First-principles data

[r²SCAN+rVV10] film of BaO(100) on Th3N4(0001): work of separation per unit area = 0.79 J/m2, d_min (film–substrate) = 2.24 Å, potential step due to the interface dipole = -2.03 eV
[r²SCAN+rVV10] interface between CoAl(110) and corundum-type Al2O3(0001): interfacial separation = 1.98 Å
[r2SCAN] WN on AlN(0001): interface energy E_int = 0.15 J/m2
[r²SCAN+rVV10] film of cubic NbN(100) on ThNi2(10-10): work of separation per unit area = 3.37 J/m2, d_min (film–substrate) = 1.88 Å, work function difference (film minus the substrate) = -1.50 eV
[r²SCAN+rVV10] film of InGaO3(0001) on BaTiSi3O9(0001): d_min (film–substrate) = 1.58 Å, potential step due to the interface dipole = -0.92 eV
[r²SCAN+rVV10] film of Cr(110) on ZrCoBi(110): d_min (film–substrate) = 2.60 Å, potential step due to the interface dipole = 0.80 eV
[HSE06] ZnSe(110)/AgInS2(110) heterointerface (remark: not checked against measurements): valence band step from the substrate to the film = 0.06 eV, conduction band step from the substrate to the film = 0.94 eV
[dielectric-dependent PBE0] Ta0.8Ti0.2O2.4/GaN (remark: a learned potential made the glass): calculated dielectric film band gap (E_g) = 5.442 eV
[r²SCAN+rVV10 with HSE06 band edges] Pm-3m YPd3(110) on P-4m2 AlInAs2(100) [zincblende (110)] (remark: this method failed a lab check: a barrier's change between two metals on one substrate): n-type barrier height = 0.74 eV, p-type barrier height = 0.66 eV
[r²SCAN+rVV10 with HSE06 band edges] W0.25Mo0.75Se2/PtSe2 heterobilayer: conduction band step from the bottom layer to the top layer = 0.327 eV
[r²SCAN+rVV10 with HSE06 band edges] Si3Ge(112) [diamond structure (110)]/Cu3NbSe4(110) heterointerface: valence band step from the substrate to the film = 0.81 eV, conduction band step from the substrate to the film = -0.51 eV
[r²SCAN+rVV10] film of ZrRu(110) on ZrS2(0001) (remark: this method failed a lab check: work of separation): work of separation per unit area = 2.17 J/m2